[DD-r2SCAN] monoclinic HfO2 (space group P21/c), Ca on Hf's site, net spin 0 μB at charge 0 and 1 μB at charge -1, in a metastable form at charge -1 (remark: one charge is never the lowest (negative U); such values missed their lab check): lattice relaxation energy in charge state -1, starting from the relaxed structure of charge state 0 = 4.43 eV